Simulation summary

Q: What does harmonic transition-state theory on r²SCAN+rVV10//rev-vdW-DF2 give for the reaction Ru(C2H5)Cp(CO)* → Ru(C2H5)(Cp)* + CO* on Ru(10-15) (remark: the same calculation in rev-vdW-DF2 missed its lab check on barriers; the barrier may be far too high, as the path may not begin at the reactant's lowest pose)?
A: The log10 kf(200 °C) in s⁻¹ is 6.8, the log10 kf(300 °C) in s⁻¹ is 7.9, the log10 kf(400 °C) in s⁻¹ is 8.7 and the log₁₀(k_−1/s⁻¹), reverse step, per site with θ = 1 for each reacting adsorbate, T = 300 °C is 5.9.

Task: estimate the harmonic transition-state theory on RPBE//rev-vdW-DF2 result for the reaction NH2NH* → NH2* + NH* on Mo(321).
Answer: log10 kf(200 °C) in s⁻¹ 9.3, log10 kf(300 °C) in s⁻¹ 10.1, log10 kf(400 °C) in s⁻¹ 10.6 and log₁₀(k_−1/s⁻¹), reverse step, per site with θ = 1 for each reacting adsorbate, T = 300 °C -15.3

Q: What does harmonic transition-state theory on r²SCAN+rVV10//rev-vdW-DF2 give for CH₂CCHCCH* dissociation into CH₂CCHC* and CH* on the Ni/Si-terminated NiSi(111) surface (remark: the same calculation in rev-vdW-DF2 missed its lab check on barriers; the saddle has no imaginary mode on a rigid slab; a much lower path may exist)?
A: The log10 kf(200 °C) in s⁻¹ is -8.7, the log10 kf(300 °C) in s⁻¹ is -4.9, the log10 kf(400 °C) in s⁻¹ is -2.3, the log₁₀(k_−1/s⁻¹), reverse step, per site with θ = 1 for each reacting adsorbate, T = 300 °C is -1.7 and the log10 of the reactive sticking coefficient at 300 °C is 0.0.

Q: What does harmonic transition-state theory on optB88-vdW//rev-vdW-DF2 give for SiCl₂N(CH₃)₂* dissociation to N(CH₃)₂* + SiCl₂* on Si-terminated MoSi₂(112) (tetragonal phase) (remark: the same calculation in rev-vdW-DF2 missed its lab check on barriers)?
A: The log10 kf(200 °C) in s⁻¹ is 9.5, the log10 kf(300 °C) in s⁻¹ is 10.1, the log10 kf(400 °C) in s⁻¹ is 10.6 and the log₁₀(k_−1/s⁻¹), reverse step, per site with θ = 1 for each reacting adsorbate, T = 300 °C is 9.7.

Task: estimate the harmonic transition-state theory on optB88-vdW//rev-vdW-DF2 result for the reaction CH2CNH* → CH2CN* + H* on Si-terminated CoSi2(111) (remark: the same calculation in rev-vdW-DF2 missed its lab check on barriers).
Answer: log10 kf(200 °C) in s⁻¹ -0.7, log10 kf(300 °C) in s⁻¹ 1.7, log10 kf(400 °C) in s⁻¹ 3.3, log₁₀(k_−1/s⁻¹), reverse step, per site with θ = 1 for each reacting adsorbate, T = 300 °C 5.4 and log10 of the reactive sticking coefficient at 300 °C -0.1

Q: What does harmonic transition-state theory on r²SCAN+rVV10//rev-vdW-DF2 give for conversion of surface-bound cyclo[CCHCH(O)CHCH] to cyclo[CCCH(O)CHCH] by O adatoms, with OH* as co-product, on Ir(211) (remark: the same calculation in rev-vdW-DF2 missed its lab check on barriers)?
A: The log₁₀(k1/s⁻¹), forward step, per site with θ = 1 for each adsorbed reactant, T = 200 °C is -1.2, the log₁₀(k1/s⁻¹), forward step, per site with θ = 1 for each adsorbed reactant, T = 300 °C is 1.3, the log₁₀(k1/s⁻¹), forward step, per site with θ = 1 for each adsorbed reactant, T = 400 °C is 3.1 and the log₁₀(k_−1/s⁻¹), reverse step, per site with θ = 1 for each reacting adsorbate, T = 300 °C is -0.5.

Q: What does harmonic transition-state theory on optB88-vdW//rev-vdW-DF2 give for the bond scission of adsorbed CH₂OH that gives CHOH* and H* on rhodium (111) (remark: the same calculation in rev-vdW-DF2 missed its lab check on barriers)?
A: The log10 kf(200 °C) in s⁻¹ is 9.0, the log10 kf(300 °C) in s⁻¹ is 9.6, the log10 kf(400 °C) in s⁻¹ is 10.1 and the log₁₀(k_−1/s⁻¹), reverse step, per site with θ = 1 for each reacting adsorbate, T = 300 °C is 7.0.

Task: estimate the harmonic transition-state theory on rev-vdW-DF2 result for cyclo[CH(SiI₂)CHCHCHCH](ads) → cyclo[CH(SiI)CHCHCHCH](ads) + I(ads) over Si-terminated NiSi₂ (111) (remark: this method missed its lab check on barriers).
Answer: log10 kf(200 °C) in s⁻¹ 7.5, log10 kf(300 °C) in s⁻¹ 8.4, log10 kf(400 °C) in s⁻¹ 9.1 and log₁₀(k_−1/s⁻¹), reverse step, per site with θ = 1 for each reacting adsorbate, T = 300 °C 7.7

Q: What does harmonic transition-state theory on optB88-vdW//rev-vdW-DF2 give for *Nb(CH₃O)₅ → *Nb(CH₃O)₄ + *CH₃O on the Si-terminated (101̄2) facet of NbSi₂ (remark: the same calculation in rev-vdW-DF2 missed its lab check on barriers; the saddle has no imaginary mode on a rigid slab)?
A: The log10 kf(200 °C) in s⁻¹ is 12.1, the log10 kf(300 °C) in s⁻¹ is 12.3, the log10 kf(400 °C) in s⁻¹ is 12.5, the log₁₀(k_−1/s⁻¹), reverse step, per site with θ = 1 for each reacting adsorbate, T = 300 °C is 7.4 and the log10 of the reactive sticking coefficient at 300 °C is 0.0.

Q: What does harmonic transition-state theory on rev-vdW-DF2 give for Al(CH₃)₂Cl₂* → Al(CH₃)₂Cl* + Cl* on Al/Ir-terminated IrAl(110) (remark: this method missed its lab check on barriers)?
A: The log10 kf(200 °C) in s⁻¹ is 10.3, the log10 kf(300 °C) in s⁻¹ is 10.7, the log10 kf(400 °C) in s⁻¹ is 10.9 and the log₁₀(k_−1/s⁻¹), reverse step, per site with θ = 1 for each reacting adsorbate, T = 300 °C is 4.8.

Q: What does harmonic transition-state theory on r²SCAN+rVV10//rev-vdW-DF2 give for the reaction Rh(cyclo[CCHCHCHCH])(CO)2* → Rh(CO)2* + cyclo[CCHCHCHCH]* on Si-terminated MnP-type RhSi(011) (axes b < a < c) (remark: the same calculation in rev-vdW-DF2 missed its lab check on barriers)?
A: The log10 kf(200 °C) in s⁻¹ is 7.2, the log10 kf(300 °C) in s⁻¹ is 8.3, the log10 kf(400 °C) in s⁻¹ is 9.0 and the log₁₀(k_−1/s⁻¹), reverse step, per site with θ = 1 for each reacting adsorbate, T = 300 °C is 4.7.

Task: estimate the harmonic transition-state theory on optB88-vdW//rev-vdW-DF2 result for the reaction cyclo[CH2CH2CH2CH2CH2CH]* → cyclo[CH2CH2CH2CH2CHCH]* + H* on Si-terminated C49-TiSi2(021) (axes a < c < b) (remark: the same calculation in rev-vdW-DF2 missed its lab check on barriers).
Answer: log10 kf(200 °C) in s⁻¹ -0.1, log10 kf(300 °C) in s⁻¹ 2.2, log10 kf(400 °C) in s⁻¹ 3.9 and log₁₀(k_−1/s⁻¹), reverse step, per site with θ = 1 for each reacting adsorbate, T = 300 °C 4.0

Task: estimate the harmonic transition-state theory on optB88-vdW//rev-vdW-DF2 result for dissociation of adsorbed Si₂Cl₆ into adsorbed SiCl₂SiCl₃ and an adsorbed Cl atom on Ni-terminated δ-Ni₂Si(100) (axes b < a < c) (remark: the same calculation in rev-vdW-DF2 missed its lab check on barriers; the saddle is mainly another motion than the bond's breaking).
Answer: log10 kf(200 °C) in s⁻¹ 9.1, log10 kf(300 °C) in s⁻¹ 9.6, log10 kf(400 °C) in s⁻¹ 10.0 and log10 of the reactive sticking coefficient at 300 °C 0.0

Q: What does harmonic transition-state theory on optB88-vdW//rev-vdW-DF2 give for CH₃NCH* → CH₃NC* + H* on Co/Si-terminated CoSi(100) (remark: the same calculation in rev-vdW-DF2 missed its lab check on barriers)?
A: The log10 kf(200 °C) in s⁻¹ is 4.9, the log10 kf(300 °C) in s⁻¹ is 6.7, the log10 kf(400 °C) in s⁻¹ is 7.9 and the log₁₀(k_−1/s⁻¹), reverse step, per site with θ = 1 for each reacting adsorbate, T = 300 °C is 6.6.